α-GaN, pair made of the Be interstitial and Sc on the Ga site, net charge +2 e / DFT-r2SCAN (remark: such values missed their lab check, which had only other elements) / initial-state Ga 2p binding-energy shift from the perfect crystal (mean over 2 atoms 2.0 Å from the defect's centre) 1.37 eV / initial-state Ga 2p binding-energy shift from the perfect crystal (one atom 2.2 Å from the defect's centre) 1.04 eV / initial-state Ga 2p binding-energy shift from the perfect crystal (mean over 2 atoms 3.8 Å from the defect's centre) 1.00 eV / initial-state Ga 2p binding-energy shift from the perfect crystal (one atom 3.9 Å from the defect's centre) 1.35 eV